formula	space group	case	theory	result
trigonal ReMoW2Se8	P3m1	at 4 GPa	PBE+D3(BJ)	unit-cell parameter a 3.224 Å; lattice parameter c 24.58 Å; ρ 9.615 g/cc; average nearest-neighbor distance 2.515 Å; shortest Se nearest-neighbour distance 2.509 Å; longest Se bond length in the first coordination shell 2.519 Å
tetragonal PbZr2SiO8	I-4m2	-	PBE0@PBE	calculated direct gap Eg,dir 4.719 eV
Y2ScAlN4	Pmm2	on the lattice of Y2GaAlN4	PBE	directional harmonic mean hole mass ⟨1/mh*⟩⁻¹ 0.358 mₑ
tetragonal Zn4BeS5	I-4m2	-	PBE	V/N 18.9 Å3/atom